Calculated properties

Crystal & Space group & Functional & Doping-limit window width [eV] \\
\hline
tetragonal MoSrO4 & - & derived from HSE06, and from the study of doping limits (r2SCAN+rVV10, against HSE06's band edges) & 4.58 \\
CuInTe2 & I-42d & derived from HSE06, and from the study of doping limits (r2SCAN, against HSE06's band edges) & 1.06 \\
chalcopyrite CuAlSe2 & I-42d & derived from HSE06, and from the study of doping limits (r2SCAN, against HSE06's band edges) & 1.43 \\
Sc2TeS2 & Immm & derived from HSE06, and from the study of doping limits (r2SCAN+rVV10, against HSE06's band edges) & 1.36 \\
copper beryllium gallium telluride (CuBe2GaTe4) & I-42m & derived from HSE06, and from the study of doping limits (r2SCAN, against HSE06's band edges) & 0.85 \\
CdHg2SeS2 & Cmc2_1 & derived from HSE06+D3, and from the study of doping limits (r2SCAN, against HSE06's band edges) & 1.48 \\
Mg2TeSe & R3m & derived from HSE06, and from the study of doping limits (r2SCAN+rVV10, against HSE06's band edges) & 3.10 \\
Sc2Se3 & Fddd & derived from HSE06, and from the study of doping limits (r2SCAN, against HSE06's band edges) & 2.04 \\
strontium copper tin selenide (SrCu2SnSe4) & I-4 & derived from HSE06, and from the study of doping limits (r2SCAN, against HSE06's band edges) & -0.99 \\
AlGaAsP & R3m & derived from HSE06, and from the study of doping limits (r2SCAN, against HSE06's band edges) & 2.72 \\
Cd4TeSe3 & I-42m & derived from HSE06, and from the study of doping limits (r2SCAN+rVV10, against HSE06's band edges) & 2.29 \\
Hf2ZrN4 & Cmcm & derived from HSE06, and from the study of doping limits (r2SCAN, against HSE06's band edges) & 1.85 \\
ZnCdSi2As4 & I-4 & derived from HSE06, and from the study of doping limits (r2SCAN, against HSE06's band edges) & 1.38 \\
copper mercury sulfide (Cu2Hg3S4) & P2_1/c & derived from HSE06, and from the study of doping limits (r2SCAN+rVV10, against HSE06's band edges) & 0.75 \\
chalcopyrite SnMgAs2 & - & derived from HSE06, and from the study of doping limits (r2SCAN, against HSE06's band edges) & 1.20 \\
barium indium telluride (BaIn2Te4) & Cccm & derived from HSE06, and from the study of doping limits (r2SCAN+rVV10, against HSE06's band edges) & 1.73 \\
calcium hafnium oxide (Ca2HfO4) & Pbam & derived from HSE06, and from the study of doping limits (r2SCAN, against HSE06's band edges) & 3.76 \\
indium gallium oxide (In2Ga4O9) & P-3c1 & derived from HSE06, and from the study of doping limits (r2SCAN, against HSE06's band edges) & 3.29 \\
BeCu2SiTe4 & I-42m & derived from HSE06, and from the study of doping limits (r2SCAN, against HSE06's band edges) & 0.37 \\
ZnBe2Te3 & Cc & derived from HSE06, and from the study of doping limits (r2SCAN+rVV10, against HSE06's band edges) & 2.73 \\
CaPrAlO4 & I4mm & derived from HSE06, and from the study of doping limits (r2SCAN, against HSE06's band edges) & 3.17 \\
TiGeO4 & Cmmm & derived from HSE06, and from the study of doping limits (r2SCAN, against HSE06's band edges) & 2.71 \\
Zn2SnGeSb4 & I-4 & derived from HSE06, and from the study of doping limits (r2SCAN, against HSE06's band edges) & 0.84 \\
half-Heusler PtTiGe & - & derived from HSE06, and from the study of doping limits (r2SCAN, against HSE06's band edges) & 1.92 \\
potassium copper phosphide (K2CuP) & Cmcm & derived from HSE06, and from the study of doping limits (r2SCAN+rVV10, against HSE06's band edges) & 2.53 \\
Ca4Te3S & P4/mmm & derived from HSE06, and from the study of doping limits (r2SCAN+rVV10, against HSE06's band edges) & 3.32 \\
calcium copper zinc phosphide (Ca2CuZn2P3) & P6_3/mmc & derived from HSE06, and from the study of doping limits (r2SCAN+rVV10, against HSE06's band edges) & 1.08 \\
cesium samarium zinc telluride (CsSmZnTe3) & Cmcm & derived from HSE06, and from the study of doping limits (r2SCAN+rVV10, against HSE06's band edges) & 2.02 \\
MgAl2GeN4 & I-42m & derived from HSE06, and from the study of doping limits (r2SCAN, against HSE06's band edges) & 1.00 \\
HgCdTeSe & R3m & derived from HSE06, and from the study of doping limits (r2SCAN+rVV10, against HSE06's band edges) & 1.29 \\
rhombohedral TiBaO3 & R3m & derived from HSE06, and from the study of doping limits (r2SCAN, against HSE06's band edges) & 3.51 \\
stannite CuZn2InS4 & I-42m & derived from HSE06, and from the study of doping limits (r2SCAN, against HSE06's band edges) & 1.19 \\